DFT-r2SCAN gives an O atom (bonded to 1 Ga and 3 Zn; 2.80 Å from the defect) at an O vacancy holding one H (charge +1; as H on metal; the missing O was bonded to 2 Ga and 2 Zn; nearest metals Ga at 2.2 Å, Zn at 2.4 Å, Ga at 2.4 Å, Zn at 2.6 Å and Ga at 3.5 Å) in amorphous gallium zinc oxide with an atomic Ga:Zn ratio of 2:1 (remark: not checked against measurements; a learned potential made the glass; without the cell's charged background, about 0.2 eV higher per unit of positive charge; with the core hole its sign may differ) an initial-state contribution to the O 1s binding energy shift from the average over O atoms in the defect-free film of 0.21 eV and an initial-state contribution to the O 1s binding energy shift, referenced to the same atom with no defect present of 0.09 eV.
DFT-r2SCAN predicts that an O atom (bonded to 3 Ga; 3.12 Å from the defect) at an O vacancy with one H 2.2 Å away (charge -1; as H on metal; the missing O was bonded to 2 Ga and 2 Zn; the metals nearest to the vacant site are Ga at 1.4 Å, Ga at 1.6 Å, Zn at 2.1 Å, Zn at 2.6 Å and Zn at 2.7 Å) in amorphous Ga-Zn oxide (Ga:Zn = 1:1) (remark: not checked against measurements; a learned potential made the glass; metals trap two of the electrons; without the cell's charged background, about 0.2 eV higher per unit of positive charge; with the core hole its sign may differ) has an initial-state contribution to the O 1s binding energy shift from the average over O atoms in the defect-free film of -0.63 eV and an initial-state contribution to the O 1s binding energy shift, referenced to the same atom with no defect present of -0.18 eV.
DFT-r2SCAN gives an O atom (bonded to 1 In and 2 Zn; 3.77 Å from the defect) at an O vacancy (charge +2; the missing O was bonded to 1 Ga and 2 Zn; nearest metals Zn at 2.0 Å, Ga at 2.4 Å, Zn at 2.7 Å, Zn at 2.8 Å and Ga at 3.3 Å) in amorphous oxide with a metal composition of In:Ga:Zn = 2:1:3 (remark: not checked against measurements; a learned potential made the glass; includes a lasting rearrangement of the glass; without the cell's charged background, about 0.2 eV higher per unit of positive charge; with the core hole its sign may differ) an initial-state contribution to the O 1s binding energy shift from the average over O atoms in the defect-free film of -0.19 eV and an initial-state contribution to the O 1s binding energy shift, referenced to the same atom with no defect present of 0.48 eV.
DFT-r2SCAN predicts that an O atom (bonded to 3 In and 1 Ga; 3.88 Å from the defect) at interstitial H (charge -1; as a hydroxyl; nearest metals Ga at 2.7 Å, Ga at 2.7 Å, In at 2.8 Å, In at 2.8 Å and Ga at 3.2 Å) in amorphous indium gallium oxide with an atomic In:Ga ratio of 3:1 (remark: not checked against measurements; a learned potential made the glass; metals trap two of the electrons, and in HSE06 such forms are almost never as stable as charge +1; includes a lasting rearrangement of the glass; without the cell's charged background, about 0.2 eV higher per unit of positive charge; with the core hole its sign may differ) has an initial-state contribution to the O 1s binding energy shift from the average over O atoms in the defect-free film of 0.79 eV and an initial-state contribution to the O 1s binding energy shift, referenced to the same atom with no defect present of 0.06 eV.
DFT-r2SCAN predicts that an O atom (bonded to 4 In; 3.05 Å from the defect) at an O vacancy (charge 0; the missing O was bonded to 2 In and 2 Zn; nearest metals Zn at 1.8 Å, In at 2.2 Å, In at 2.2 Å, Zn at 2.4 Å and Zn at 3.1 Å) in amorphous indium zinc oxide with an atomic In:Zn ratio of 1:3 (remark: not checked against measurements; a learned potential made the glass; it may ionize in a larger cell; with the core hole its sign may differ) has an initial-state contribution to the O 1s binding energy shift from the average over O atoms in the defect-free film of 0.40 eV and an initial-state contribution to the O 1s binding energy shift, referenced to the same atom with no defect present of 0.04 eV.
DFT-r2SCAN gives an O atom (bonded to 1 In and 2 Ga; 3.22 Å from the defect) at an O vacancy holding one H (charge -1; as H on metal; the missing O was bonded to 3 Ga; nearest metals Ga at 1.6 Å, In at 2.2 Å, Ga at 2.3 Å, Ga at 2.9 Å and Ga at 3.4 Å) in amorphous In-Ga oxide (In:Ga = 1:2) (remark: not checked against measurements; a learned potential made the glass; metals trap two of the electrons, and in HSE06 such forms are almost never as stable as charge +1; without the cell's charged background, about 0.2 eV higher per unit of positive charge; with the core hole its sign may differ) an initial-state contribution to the O 1s binding energy shift from the average over O atoms in the defect-free film of -0.22 eV and an initial-state contribution to the O 1s binding energy shift, referenced to the same atom with no defect present of -0.37 eV.
DFT-r2SCAN predicts that an O atom (bonded to 2 Ga and 1 Zn; 3.66 Å from the defect) at interstitial H (charge +1; as a hydroxyl; nearest metals Ga at 2.4 Å, Ga at 2.5 Å, In at 2.6 Å, Ga at 2.7 Å and In at 3.0 Å) in amorphous In-Ga-Zn oxide (In:Ga:Zn = 1:2:1) (remark: not checked against measurements; a learned potential made the glass; without the cell's charged background, about 0.2 eV higher per unit of positive charge; with the core hole its sign may differ) has an initial-state contribution to the O 1s binding energy shift from the average over O atoms in the defect-free film of 0.12 eV and an initial-state contribution to the O 1s binding energy shift, referenced to the same atom with no defect present of 0.12 eV.
DFT-r2SCAN gives an O atom (bonded to 2 In and 1 Ga; 3.50 Å from the defect) at an O vacancy holding one H (charge -1; as H on metal; the missing O was bonded to 3 In and 1 Zn; nearest metals In at 1.7 Å, Zn at 1.7 Å, In at 2.1 Å, In at 2.5 Å and Ga at 3.6 Å) in InGaZnO<sub>4</sub> (amorphous) (remark: not checked against measurements; a learned potential made the glass; it may ionize in a larger cell; metals trap two of the electrons, and in HSE06 such forms are almost never as stable as charge +1; without the cell's charged background, about 0.2 eV higher per unit of positive charge; with the core hole its sign may differ) an initial-state contribution to the O 1s binding energy shift from the average over O atoms in the defect-free film of -0.35 eV and an initial-state contribution to the O 1s binding energy shift, referenced to the same atom with no defect present of -0.19 eV.
DFT-r2SCAN gives an O atom (bonded to 2 Ga and 1 Zn; 3.34 Å from the defect) at an O vacancy (charge +2; the missing O was bonded to 3 Ga; nearest metals Ga at 1.7 Å, Ga at 2.4 Å, Ga at 2.7 Å, Ga at 2.9 Å and Ga at 3.2 Å) in amorphous gallium zinc oxide with an atomic Ga:Zn ratio of 5:1 (remark: not checked against measurements; a learned potential made the glass; without the cell's charged background, about 0.2 eV higher per unit of positive charge; with the core hole its sign may differ) an initial-state contribution to the O 1s binding energy shift from the average over O atoms in the defect-free film of -0.38 eV and an initial-state contribution to the O 1s binding energy shift, referenced to the same atom with no defect present of 0.17 eV.
DFT-r2SCAN predicts that an O atom (bonded to 4 In; 2.95 Å from the defect) at an O vacancy with one H 4.3 Å away (charge -1; as H on metal; the missing O was bonded to 2 In and 2 Zn; the metals nearest to the vacant site are In at 1.7 Å, Zn at 1.9 Å, Zn at 2.0 Å, Zn at 2.6 Å and Zn at 3.3 Å) in amorphous oxide with a metal composition of In:Ga:Zn = 1:1:2 (remark: not checked against measurements; a learned potential made the glass; it may ionize in a larger cell; metals trap two of the electrons, and in HSE06 such forms are almost never as stable as charge +1; includes a lasting rearrangement of the glass; without the cell's charged background, about 0.2 eV higher per unit of positive charge; with the core hole its sign may differ) has an initial-state contribution to the O 1s binding energy shift from the average over O atoms in the defect-free film of 0.02 eV and an initial-state contribution to the O 1s binding energy shift, referenced to the same atom with no defect present of -0.11 eV.
DFT-r2SCAN predicts that an O atom (bonded to 2 In and 1 Ga; to 3 In and 1 Ga without the defect; 2.58 Å from the defect) at an O vacancy (charge +2; the missing O was bonded to 4 In; nearest metals In at 2.3 Å, In at 2.5 Å, In at 2.6 Å, In at 2.9 Å and In at 3.2 Å) in amorphous In-Ga-Zn oxide (In:Ga:Zn = 3:2:1) (remark: not checked against measurements; a learned potential made the glass; without the cell's charged background, about 0.2 eV higher per unit of positive charge; with the core hole its sign may differ) has an initial-state contribution to the O 1s binding energy shift from the average over O atoms in the defect-free film of 0.35 eV and an initial-state contribution to the O 1s binding energy shift, referenced to the same atom with no defect present of 0.06 eV.
DFT-r2SCAN predicts that an O atom (bonded to 1 In and 2 Ga; 3.20 Å from the defect) at interstitial H (charge -1; as a hydroxyl; nearest metals Ga at 2.4 Å, In at 2.6 Å, Ga at 2.7 Å, Ga at 2.9 Å and Ga at 2.9 Å) in amorphous indium gallium oxide with an atomic In:Ga ratio of 1:5 (remark: not checked against measurements; a learned potential made the glass; metals trap two of the electrons, and in HSE06 such forms are almost never as stable as charge +1; without the cell's charged background, about 0.2 eV higher per unit of positive charge; with the core hole its sign may differ) has an initial-state contribution to the O 1s binding energy shift from the average over O atoms in the defect-free film of 0.09 eV and an initial-state contribution to the O 1s binding energy shift, referenced to the same atom with no defect present of 0.10 eV.
DFT-r2SCAN gives an O atom (bonded to 2 In and 1 Zn; to 3 In and 1 Zn without the defect; 2.45 Å from the defect) at interstitial H (charge +1; as a hydroxyl; nearest metals In at 2.7 Å, Zn at 2.7 Å, In at 2.8 Å, In at 2.9 Å and In at 3.2 Å) in amorphous indium zinc oxide with an atomic In:Zn ratio of 5:1 (remark: not checked against measurements; a learned potential made the glass; includes a lasting rearrangement of the glass; without the cell's charged background, about 0.2 eV higher per unit of positive charge; with the core hole its sign may differ) an initial-state contribution to the O 1s binding energy shift from the average over O atoms in the defect-free film of 0.24 eV and an initial-state contribution to the O 1s binding energy shift, referenced to the same atom with no defect present of -0.20 eV.
DFT-r2SCAN predicts that an O atom (bonded to 2 In, 1 Ga and 1 Zn; 3.11 Å from the defect) at an O vacancy (charge 0; the missing O was bonded to 2 In and 2 Zn; nearest metals Zn at 1.4 Å, Zn at 1.5 Å, In at 2.4 Å, In at 2.6 Å and Zn at 3.6 Å) in amorphous oxide with a metal composition of In:Ga:Zn = 3:1:1 (remark: not checked against measurements; a learned potential made the glass; with the core hole its sign may differ) has an initial-state contribution to the O 1s binding energy shift from the average over O atoms in the defect-free film of 0.21 eV and an initial-state contribution to the O 1s binding energy shift, referenced to the same atom with no defect present of -0.03 eV.
DFT-r2SCAN gives an O atom (bonded to 3 In and 1 Ga; 3.68 Å from the defect) at an O vacancy (charge +2; the missing O was bonded to 2 In and 1 Zn; nearest metals Zn at 2.2 Å, In at 2.3 Å, In at 2.9 Å, Ga at 3.0 Å and In at 3.6 Å) in amorphous oxide with a metal composition of In:Ga:Zn = 10:1:1 (remark: not checked against measurements; a learned potential made the glass; without the cell's charged background, about 0.2 eV higher per unit of positive charge; with the core hole its sign may differ) an initial-state contribution to the O 1s binding energy shift from the average over O atoms in the defect-free film of -0.40 eV and an initial-state contribution to the O 1s binding energy shift, referenced to the same atom with no defect present of 0.09 eV.
DFT-r2SCAN predicts that an O atom (neighbours Zn at 1.93 Å (which has 4 O), Zn at 1.96 Å (4 O), In at 2.16 Å (6 O), Zn at 2.28 Å (5 O); 3.98 Å from the defect) at an O vacancy (charge 0; the missing O was bonded to 1 In and 3 Zn; nearest metals Zn at 1.5 Å, Zn at 1.7 Å, Zn at 1.8 Å, In at 2.8 Å and In at 2.9 Å) in amorphous indium zinc oxide with an atomic In:Zn ratio of 1:2 (remark: not checked against measurements; a learned potential made the glass; with the core hole its sign may differ) has an initial-state contribution to the O 1s binding energy shift from the average over O atoms in the defect-free film of -0.15 eV and an initial-state contribution to the O 1s binding energy shift, referenced to the same atom with no defect present of -0.32 eV.